When the gas-phase reaction CH3N(CH3)CHO → HN(CH3)2 + CO is calculated with RPBE//PBE0-D3(BJ) (remark: not checked against measurements), the heat of reaction, ΔH, at 298 K is 75.8 kJ mol⁻¹.